Simulation summary

With r²SCAN, we obtain for the As_{i} defect in yttrium aluminum garnet (Y3Al5O12) (remark: the guest may have taken a host atom's site; this charge state isn't settled) a Bader charge of the As atom (defect charge -3) of -1.98 e. With r²SCAN, we obtain for interstitial As in MgO in Fm-3m (remark: the guest may have taken a host atom's site; this charge state isn't settled) a Bader charge of the As atom (defect charge +5) of 2.72 e and a Bader charge of the As atom (defect charge -3) of -2.32 e. With r²SCAN+rVV10, we obtain for the As_{i} defect in gamma-indium(II) selenide a Bader charge of the As atom (defect charge +1) of -0.42 e, a Bader charge of the As atom (defect charge 0) of -0.73 e and a Bader charge of the As atom (defect charge -1) of -0.98 e. With r²SCAN, we obtain for the As_{Al} defect in rhombohedral lanthanum aluminium oxide a Bader charge of the As atom (defect charge +2) of 2.94 e and a Bader charge of the As atom (defect charge 0) of 1.77 e. With r²SCAN, we obtain for the As_{i} defect in rhombohedral yttrium oxide fluoride (remark: the guest may have taken a host atom's site) a Bader charge of the As atom (defect charge +5) of 2.82 e, a Bader charge of the As atom (defect charge +3) of 1.80 e and a Bader charge of the As atom (defect charge -3) of -1.66 e. With r²SCAN, we obtain for the As_{Li} defect in ferroelectric lithium metatantalate in R3c a Bader charge of the As atom (defect charge +4) of 2.86 e and a Bader charge of the As atom (defect charge +2) of 1.81 e. Calculations on the As_{Cu} defect in cuprite (red copper oxide) with r²SCAN yield a Bader charge of the As atom (defect charge +1) of 0.47 e, a Bader charge of the As atom (defect charge 0) of 0.27 e, a Bader charge of the As atom (defect charge -1) of 0.51 e and a Bader charge of the As atom (defect charge -2) of 0.38 e. Calculations on the As_{N} defect in alpha-trisilicon tetranitride (6c site, 3-fold coordinated by silicon, average site–Si distance 1.73 Å) with r²SCAN (remark: this charge state isn't settled; may be far off, from a poor partition) yield a Bader charge of the As atom (defect charge -4) of -1.24 e.